Computed values

[r²SCAN+D3(BJ)] SnW₂S₃Se₃ in Cm, #8: d_min(S–first shell) = 2.455 angstrom, longest S bond length in the first coordination shell = 2.663 angstrom
[HSE06] Cd₆SeS₃Te₂ in C2, #5: d_min(S–first shell) = 2.572 angstrom, longest S bond length in the first coordination shell = 2.591 angstrom